DFT results

orthorhombic NaPtGa₂ (space group Pnma)
functional: r²SCAN+rVV10
density: 8.19 g/cm³
energy above competing phases: -10 meV/atom
cohesive energy: 3.84 eV/atom
states at Fermi level: 0.22 per eV per atom

Li3PoF (space group Pm-3m)
functional: r²SCAN+rVV10
density: 5.31 g/cm³
energy above competing phases: 80 meV/atom
cohesive energy: 3.43 eV/atom

orthorhombic BaCa(O₂)₂ (space group Pca2₁)
functional: r2SCAN
density: 4.48 g/cm³
cohesive energy: 4.64 eV/atom

orthorhombic TlPdO₂ (space group Imma)
functional: PBEsol
density: 10.04 g/cm³
energy above competing phases: 32 meV/atom
states at Fermi level: 0.28 per eV per atom

CuPt-ordered InGaAs₂
functional: r2SCAN
density: 5.42 g/cm³
energy above competing phases: 34 meV/atom
cohesive energy: 3.13 eV/atom

BiF3 (space group P63/mmc)
functional: r²SCAN+D4
density: 9.14 g/cm³
energy above competing phases: 270 meV/atom
measured: BiF3 (phase not stated): density 8.3 g/cm³

RbPb4(AsO4)3 (space group P63)
functional: r²SCAN+rVV10
density: 6.73 g/cm³
cohesive energy: 4.39 eV/atom

cubic Sr₂Ta₂O₇ (space group Fd3̄m)
functional: r2SCAN
density: 7.16 g/cm³
energy above competing phases: 56 meV/atom
cohesive energy: 6.85 eV/atom

rhombohedral NiHg₃Pb (space group R3̄m)
functional: r2SCAN
density: 12.28 g/cm³
energy above competing phases: 76 meV/atom
cohesive energy: 1.70 eV/atom
states at Fermi level: 0.57 per eV per atom

Sr3Nb2O8 (space group R-3m)
functional: r²SCAN+rVV10
density: 4.77 g/cm³
energy above competing phases: 79 meV/atom
cohesive energy: 6.42 eV/atom

Cs4In3AlSi2P8 (space group P222)
functional: r²SCAN+rVV10
density: 3.86 g/cm³
energy above competing phases: 47 meV/atom
cohesive energy: 3.44 eV/atom

monoclinic Ti₃Pd₂AuBN₂ (space group P2/m)
functional: r2SCAN
density: 9.16 g/cm³
energy above competing phases: 88 meV/atom
cohesive energy: 5.72 eV/atom
states at Fermi level: 0.46 per eV per atom

rhombohedral LuTa₄Re₃Os₂ (space group R3̄m)
functional: r2SCAN
density: 18.53 g/cm³
energy above competing phases: 42 meV/atom
cohesive energy: 7.95 eV/atom
states at Fermi level: 0.19 per eV per atom

tetragonal Pt₂CuZn (space group P4/mmm)
functional: r2SCAN
density: 15.61 g/cm³
energy above competing phases: 0 meV/atom
cohesive energy: 4.58 eV/atom
states at Fermi level: 0.35 per eV per atom

trigonal Ca₉Sb₂Te₆ (space group P3̄1m)
functional: r²SCAN+rVV10
density: 3.89 g/cm³
energy above competing phases: 90 meV/atom
cohesive energy: 4.02 eV/atom

tetragonal MoCu₂Zn₆Sn₇As₁₆ (space group P4̄)
functional: r²SCAN+rVV10
density: 5.64 g/cm³
energy above competing phases: 94 meV/atom
cohesive energy: 3.18 eV/atom
states at Fermi level: 0.32 per eV per atom

tetragonal Ti₆Rh₄Au₃ (space group I4/mmm)
functional: r2SCAN
density: 10.50 g/cm³
cohesive energy: 5.27 eV/atom
states at Fermi level: 0.702 per eV per atom

α-Sm₂Mo₃O₁₂
functional: HSE06
density: 5.35 g/cm³
energy above competing phases: 24 meV/atom
measured: Sm2Mo3O12 (phase not stated): density 5.36 g/cm³

orthorhombic Cu₃PSe₃S (space group Pmn2₁)
functional: r2SCAN
density: 5.22 g/cm³
energy above competing phases: -1 meV/atom

X2-Sc2SiO5 (space group C2/c)
functional: r2SCAN
density: 3.51 g/cm³
energy above competing phases: 15 meV/atom
cohesive energy: 6.92 eV/atom
measured: density 3.52 g/cm³ (monoclinic C2/c, single crystal)

rhombohedral Ni₆IrAl₆Si₂ (space group R3̄m)
functional: OFR2
density: 6.85 g/cm³
states at Fermi level: 0.37 per eV per atom

orthorhombic RhSn₄ (space group Ccce), spin-paired calculation
functional: r2SCAN
density: 8.26 g/cm³
cohesive energy: 3.90 eV/atom
states at Fermi level: 0.395 per eV per atom

La17GdO24Cl6 (space group P1)
functional: r2SCAN
density: 5.16 g/cm³
energy above competing phases: 52 meV/atom
cohesive energy: 6.63 eV/atom

orthorhombic Fe₈AuB₈ (space group Immm)
functional: r2SCAN
density: 8.23 g/cm³
energy above competing phases: 48 meV/atom
cohesive energy: 5.51 eV/atom
states at Fermi level: 0.41 per eV per atom

cubic Y₂Ni₂O₇ (space group Fd3̄m)
functional: r²SCAN+U
density: 5.73 g/cm³
energy above competing phases: 66 meV/atom

trigonal Sr₃Ag₅S₆ (space group P31m)
functional: r2SCAN
density: 5.03 g/cm³
energy above competing phases: 58 meV/atom
cohesive energy: 3.74 eV/atom
states at Fermi level: 0.47 per eV per atom

Li9W11N20 (space group C2/m)
functional: r2SCAN
density: 10.38 g/cm³
energy above competing phases: 16 meV/atom
cohesive energy: 5.73 eV/atom
states at Fermi level: 0.24 per eV per atom

rhombohedral Ir₃₂ZnAl₃₁ (space group R3m)
functional: r2SCAN
density: 13.58 g/cm³
energy above competing phases: 53 meV/atom
cohesive energy: 6.29 eV/atom
states at Fermi level: 0.18 per eV per atom

hexagonal Zr₂Mo₃C₅ (space group P6̄m2)
functional: r2SCAN
density: 7.85 g/cm³
energy above competing phases: 32 meV/atom
cohesive energy: 7.10 eV/atom
states at Fermi level: 0.16 per eV per atom

monoclinic CaCdHf₂O₆ (space group P2₁/m)
functional: r2SCAN
density: 8.00 g/cm³
energy above competing phases: 6 meV/atom
cohesive energy: 6.50 eV/atom

Pt3Ga2GeSi3 (space group Pcca)
functional: r2SCAN
density: 9.98 g/cm³
energy above competing phases: 65 meV/atom
cohesive energy: 4.98 eV/atom
states at Fermi level: 0.21 per eV per atom

rhombohedral KNaGe₂O₃ (space group R32)
functional: r2SCAN
density: 3.56 g/cm³
energy above competing phases: 86 meV/atom
cohesive energy: 4.18 eV/atom